First-principles data

Calculations on the reaction HfCl4 → HfCl3* + Cl* at a full inhibitor layer of 1,3-diisopropylimidazol-2-ylidene (bound by IiPr → IiPr*; 1.3 per nm²) on bare Cu(111) (1.48 nm² cell, gas at 10 Pa) with transition-state theory on r2SCAN+rVV10 (remark: not checked against measurements; from a constrained structure, not a true saddle; the top may be a constrained point on the way into the layer; with estimated vibrations) yield an Arrhenius activation energy of the reaction from the adsorbed state at 250 °C of 0.31 eV, a log10 A (s⁻¹), reaction from the adsorbed state, 250 °C of 12.1, a log10 of the rate constant from the adsorbed state in s⁻¹ at 250 °C of 9.1, a decadic logarithm of the reverse reaction rate constant, k in s⁻¹, at 250 °C of 2.9 and a log10 of the site-normalized forward reaction rate in s⁻¹ at 250 °C, treating the reaction as irreversible of 0.9.
Calculations on the reaction O-H* + Mo(MeCp)(CO)2(NO) → O-Mo(CO)2(NO)* + MeCpH (Mo(MeCp)(CO)2(NO) = dicarbonyl(methylcyclopentadienyl)(nitrosyl)molybdenum) at a full inhibitor layer of bis(dimethylamino)dimethylsilane (bound by SiMe2(NMe2)2 + H* → SiC4H12N* + C2H7N; 2.1 per nm²) on amorphous SiO2 surface bearing 4.1 OH groups per nm² (in-plane cell area 1.45 nm², pressure of the gas 10 Pa) with transition-state theory on rev-vdW-DF2//r2SCAN+rVV10 (remark: not checked against measurements; from a constrained structure, not a true saddle; one patch of a glass that a learned potential made; the slab has a lower form; with estimated vibrations) yield an Arrhenius activation energy of the reaction from the adsorbed state at 250 °C of 1.98 eV, a log10 of the rate constant from the adsorbed state in s⁻¹ at 250 °C of -6.3, a decadic logarithm of the reverse reaction rate constant, k in s⁻¹, at 250 °C of 3.4 and a log10 of the probability of reaction per gas-surface collision at 250 °C of -18.4.